Simulation summary

r2SCAN+rVV10//rev-vdW-DF2 gives the reaction (CH3)3CNH2* → CH3C(CH2)(CH3)NH2* + H* on Ru(0001) precovered with 9.8 O per nm² (1.02 nm² cell) (remark: the same calculation in rev-vdW-DF2 missed its lab check on clean surfaces' barriers) a transition-state energy relative to the adsorbed reactant of 0.79 eV and a difference in gas-referenced transition-state energy between the covered and clean surfaces (covered − clean) of -0.07 eV.

RPBE//rev-vdW-DF2 gives the reaction Mo(CH2CHCH2)Cp(CO)2* → Mo(CH2CCH2)Cp(CO)2* + H* on Mo(321) precovered with 10.8 H per nm² (1.67 nm² cell) (remark: an adsorbate's ring lies on the surface, and has nearly left its metal; the barrier may be too low, as DFT didn't follow the whole path; the reactant is unbound in this method, so this means little; the top lies below the separated reactants or products) a transition-state energy relative to the adsorbed reactant of -0.34 eV.

r2SCAN+rVV10//rev-vdW-DF2 predicts that Cl transfer to the surface (Nb(CH3)3Cl2* → Nb(CH3)3Cl* + Cl*) on the Si-terminated NbSi2(10-12) slab with a preadsorbed I layer of 5.2 atoms nm⁻² (simulation cell of 1.53 nm² in the surface plane) (remark: the same calculation in rev-vdW-DF2 missed its lab check on clean surfaces' barriers; the surface itself rearranges; the layer rearranges into a higher form than its reference, and a lower one may exist) has a transition-state energy relative to the adsorbed reactant of 1.95 eV and a saddle-point energy with respect to the gaseous reactant of 1.27 eV.

r2SCAN+rVV10//rev-vdW-DF2 gives the reaction N2H4* → 2 NH2* on Rh(111) precovered with 9.9 CO per nm² (1.01 nm² cell) (remark: the same calculation in rev-vdW-DF2 missed its lab check on clean surfaces' barriers; the slab's lower magnetic state isn't used) a transition-state energy relative to the adsorbed reactant of 1.40 eV, an activation barrier for the back reaction starting from separately adsorbed products of 1.65 eV and a difference in gas-referenced transition-state energy between the covered and clean surfaces (covered − clean) of 0.27 eV.

RPBE//rev-vdW-DF2 gives the surface reaction AlH(CH3)2Cl_ads → Al(CH3)2Cl_ads + H_ads on RuAl(110), Al/Ru termination (remark: the saddle is mainly another motion than the bond's breaking; further bonds break past the saddle) a transition-state energy relative to the adsorbed reactant of 0.01 eV.

RPBE//rev-vdW-DF2 predicts that the reaction Ni(CH3NC(CH3)NCH2)(Me-amd)* → Ni(Me-amd)* + CH3NC(CH3)NCH2* on Ni(111) (Me-amd: N,N'-dimethylacetamidinate) (remark: the barrier may be too low, as DFT didn't follow the whole path; DFT didn't follow the whole path) has a transition-state energy relative to the adsorbed reactant of 0.55 eV.

r2SCAN+rVV10//rev-vdW-DF2 gives the reaction CH3CCHC* → CH2CCHC* + H* on Al/Cu-terminated θ-CuAl2(101) (remark: the same calculation in rev-vdW-DF2 missed its lab check) a transition-state energy relative to the adsorbed reactant of 1.39 eV.

rev-vdW-DF2 predicts that the reaction C6H6* → cyclo[CCHCHCHCHCH]* + H* on Ir(100) (remark: this method missed its lab check) has a transition-state energy relative to the adsorbed reactant of 1.35 eV and a saddle-point energy with respect to the gaseous reactant of -1.76 eV.